monoclinic AlIr₂O₆ (C2/m, no. 12)
functional: r2SCAN
shear modulus μ: 120 GPa
modulus of elasticity in tension: 312 GPa

Mn2Ti3SnO12 (P-421m)
functional: r2SCAN+U
volumetric mass density: 5.04 g/cm³
formation energy ΔE_cp relative to the most competing phases: 32 meV atom⁻¹

Ta2CN (I41/amd), (100) surface
functional: r2SCAN
workfunction: 3.41 eV

tetragonal AcRu₃Ta₂ (P4/mmm, no. 123)
functional: r2SCAN
bulk elastic modulus: 171 GPa